Calculated properties

When PdCo3Fe4B4 (Amm2, no. 38) is calculated with PET-OMat-S (machine-learned potential), the volume per atom is 9.3 Å^3/atom.

When Pd8W (I4/mmm, no. 139) is calculated with MACE-MPA-0 (machine-learned potential), the Hill-averaged shear modulus G_H is 68.29 GPa, the VRH-averaged elastic modulus E is 182.0 GPa, the C11 is 287.3 GPa, the C12 is 96.78 GPa, the C13 is 155.6 GPa and the C33 is 236.5 GPa.

When PtSnNbS6 (P3m1, no. 156) is calculated with optPBE-vdW (remark: doubtful: it includes the strain energy of another functional's geometry), the ΔE_f is -0.68 eV/atom.

When VTi3O8 (Pm, no. 6) is calculated with PBEsol+DMFT, the largest paramagnetic-state d-shell local moment at long times is 0.938 Bohr magnetons and the max. d-shell μ_inst is 1.575 Bohr magnetons.

When Co8Ir3Fe3 (Cmmm, no. 65) (+3% uniaxial deformation along [010]) is calculated with GGA-PBEsol, the electronic density of states near the Fermi level (within about 0.4 eV) is 1.263 states/eV per atom, the spin polarization around the Fermi energy is -22.61 %, the highest spin magnetic moment among all atomic sites is 2.610 Bohr magnetons, the energy relative to the unstrained structure is 5.868 meV/atom and the stress along the uniaxial loading direction (positive for tension) is 5.745 GPa.

We ran r²SCAN on Zn2Ca3Sr3 (Pmm2, no. 25) and found that its electronic density of states near the Fermi level (within about 0.4 eV) is 0.915 states/eV per atom and its configurational energy (Pmma ordering taken as zero) is -3.113 meV/atom.

When C2I6Se (P21/m, no. 11) (under an applied pressure of 3 GPa) is calculated with GLLB-SC, the m_e* is 0.28 m_0.

We ran HSE06+D3 on 1T-HfSe2 (P-3m1) (+3% uniaxial strain along [1-100]) and found that its m_e* is 0.46 m_0.

We ran SOGGA on Sr2SiGeH12 (R-3m, no. 166) (biaxially strained by +1.2% in the (0001) plane) and found that its m_e* is 0.29 m_0.

We ran GGA-PBEsol on ScYCO (P63mc, no. 186) and found that its frequency of the lowest Γ-point optical mode (negative values denote imaginary frequencies) is 77.13 cm⁻¹, its absorption edge at α = 10 μm⁻¹ is 1.655 eV, its power reflection coefficient at 589 nm is 33.45 %, its refractive index n (λ = 589 nm) is 3.487, its imaginary refractive index (589 nm) is 0.909 and its refractive index n (λ = 193 nm) is 2.167.

When MoZr2Ge2 (P4/mbm, no. 127) is calculated with r²SCAN, the incompressibility is 162 GPa.

We ran PBEsol+SOC on AlNiCoTi (P4222, no. 93) and found that its electronic density of states near the Fermi level (within about 0.4 eV) is 0.835 states/eV per atom and its configurational energy (F-43m ordering taken as zero) is 78.68 meV/atom.